crystal; space group; case; method; atomic volume [A^3/atom]
Co3 Fe2 Mn5; P4/mmm, No. 123; (100)-plane biaxial strain: +2%; GGA-PBEsol; 11.1